At the r²SCAN+rVV10 level, ordered Sc2Te2.5S0.5 [C2/m, No. 12] shows a Sc 3d contribution to N(E_F) in states per eV per Sc atom of 0.15, a Te 5s contribution to N(E_F) in states per eV per Te atom of 0.002, a Te 5p contribution to N(E_F) in states per eV per Te atom of 0.25 and a S 3p contribution to N(E_F) in states per eV per S atom of 0.027.